Computed values

## clean (0001) facet of Ru, reaction Ru(chd)(CO)3 → Ru(chd)(CO)2* + CO* (Ru(chd)(CO)3 = tricarbonyl(1,3-cyclohexadiene)ruthenium) at a full inhibitor layer of bis(dimethylamino)dimethylsilane (bound by SiMe2(NMe2)2 → SiC6H17N2* + ½ H2; 1.9 per nm²), surface cell area 1.57 nm², p = 10 Pa
transition-state theory on rev-vdW-DF2//r²SCAN+rVV10 results
remark: not checked against measurements; from a constrained structure, not a true saddle; the inhibitors move aside, over an unknown barrier; the rate leaves out the wait in a deeper state, so may be far too fast; the top may be a constrained point on the way into the layer; with estimated vibrations
Arrhenius activation energy for reaction from the adsorbed state (250 °C): 1.12 eV
decadic logarithm of the rate coefficient in s⁻¹ for reaction out of the adsorbed state at 250 °C: 1.3
log10 k_r (reverse reaction, k_r in s⁻¹) at 250 °C: -15.6
log10 of the reactive sticking probability at 250 °C: -13.2

## clean (110) facet of W, reaction HfCp2Me2 → Hf(C5H5)2Me* + Me* (HfCp2Me2 = bis(cyclopentadienyl)dimethylhafnium) at a full inhibitor layer of (dimethylamino)trimethylsilane (bound by SiMe3(NMe2) → SiC5H14N* + ½ H2; 2.0 per nm²), surface cell area 1.48 nm², p = 10 Pa
transition-state theory on rev-vdW-DF2//r²SCAN+rVV10 results
remark: not checked against measurements; the inhibitors move aside, over an unknown barrier; with estimated vibrations
Arrhenius activation energy for reaction from the adsorbed state (250 °C): 1.70 eV
decadic logarithm of the rate coefficient in s⁻¹ for reaction out of the adsorbed state at 250 °C: -6.3
log10 of the forward rate per site in s⁻¹ at 250 °C, ignoring the reverse reaction: -15.6

## clean TiN(100), reaction SiMe3Cl → SiMe3* + Cl* (SiMe3Cl = chlorotrimethylsilane), surface cell area 1.16 nm², p = 10 Pa
transition-state theory on r²SCAN+rVV10 results
remark: this method missed its lab check on sticking probabilities; its electronic state is in doubt
Arrhenius activation energy for reaction from the adsorbed state (250 °C): 0.85 eV
log10(A / s⁻¹) for the reaction from the adsorbed state at 250 °C: 12.4
decadic logarithm of the rate coefficient in s⁻¹ for reaction out of the adsorbed state at 250 °C: 4.2
log10 k_r (reverse reaction, k_r in s⁻¹) at 250 °C: 1.5
log10 of the forward rate per site in s⁻¹ at 250 °C, ignoring the reverse reaction: -1.8

## amorphous HfO2 with 6.7 OH per nm², reaction Hf(NEtMe)4 → HfC12H32N4(H)* (in which the surface's O-H bond parts, with what it took from the surface in brackets; Hf(NEtMe)4 = tetrakis(ethylmethylamido)hafnium) at a full inhibitor layer of butanethiol (bound by BuSH + OH* → C4H9S* + H2O; 3.3 per nm²), 1.19 nm² cell, gas at 10 Pa
transition-state theory on optB88-vdW//r²SCAN+rVV10 results
remark: not checked against measurements; from a constrained structure, not a true saddle; one patch of a glass that a learned potential made; the top may be a constrained point on the way into the layer; with estimated vibrations
Arrhenius activation energy for reaction from the adsorbed state (250 °C): 0.59 eV
decadic logarithm of the rate coefficient in s⁻¹ for reaction out of the adsorbed state at 250 °C: 3.7
log10 k_r (reverse reaction, k_r in s⁻¹) at 250 °C: 1.7
log10 of the forward rate per site in s⁻¹ at 250 °C, ignoring the reverse reaction: -2.4